First-principles data

Ni8SnAs2 (100) [P-1], 8.2 Å film
functional: vdW-DF3-opt1
remark: doubtful: it includes the strain energy of another functional's geometry
surface energy per unit area: 1.56 J/m^2

Ca2In2Bi3 [C2/m], (001) surface, 10.5 Å film
functional: HSE03
remark: doubtful: it includes the strain energy of another functional's geometry
surface energy per unit area: 0.44 J/m^2

Ta5Mn4Fe (110) [P4/mmm], 4.3 Å film
functional: PET-OMat-S (machine-learned potential)
surface energy per unit area: 2.53 J/m^2

TiCu2 (010) [Cmcm], 6.8 Å film
functional: HSE
remark: doubtful: it includes the strain energy of another functional's geometry
surface energy per unit area: 1.84 J/m^2

Sc6As2S [C2/m], (110) surface, 10.6 Å film
functional: r²SCAN
surface energy per unit area: 1.49 J/m^2

YbNi2P2 [I4/mmm], (100) surface, 5.8 Å film
functional: r²SCAN
surface energy per unit area: 1.58 J/m^2

ordered Hf0.75Ti0.25As (11-20) [P3m1], 7.4 Å film
functional: SOGGA
remark: doubtful: it includes the strain energy of another functional's geometry
surface energy per unit area: 1.70 J/m^2

ScPdCuSn (110) [F-43m], 6.8 Å film
functional: HSEsol
remark: doubtful: it includes the strain energy of another functional's geometry
surface energy per unit area: 1.46 J/m^2